Calculated properties

rhombohedral CsClF$_6$ in No. 166, ε = +2% along [11$\bar{2}$0], all other strain components zero; SCAN+rVV10; energy relative to the unstrained cell -0.147 meV/atom; uniaxial stress, positive in tension 0.551 GPa
monoclinic TiCs$_2$F$_4$Cl$_2$ in No. 12, external pressure of 3 GPa; hybrid DFT (HSE06) (remark: without LO-TO splitting); highest zone-center phonon frequency 597 cm-1
cubic gold indium antimonide (Au$_4$In$_7$Sb) in No. 215; DFT (r2SCAN); density 9.840 g/cm³; mean distance to the nearest neighbour 2.849 Å; lattice constant a 6.612 Å; mean distance from the Sb site to its 4 nearest neighbours 2.905 Å
trigonal BiSF in No. 156; r2SCAN+rVV10; volume 20 Å³/atom